First-principles data

[r²SCAN] B1 yttrium monoselenide: ΔEf = -2.01 eV per atom